Compound & Case & Functional & Remark & Product-state length of the newly formed W–H bond [Å] \\
\hline
TiN(111), with a full layer of O in the places of the next N, and H on one O in three, carrying the product of O-H* + WCl5 → O-WCl4* + HCl & reaction WCl4* + H2 → WHCl3* + HCl, 0.93 nm² cell & r2SCAN+rVV10 & the precursor's own reaction is doubtful & 1.67 \\